Simulation summary

compound  symmetry  case  functional  computed energy band gap [eV]  observed
La$_{2}$O$_{2}$Se  P-3m1  -3% biaxial strain in the (0001) plane, other dimensions held  HSE06@PBE  3.66  -
NaNbO$_{3}$  Amm2  -  PBE  2.28  NaNbO3 (Pbcm): band gap 3.4 eV (approximate typical value)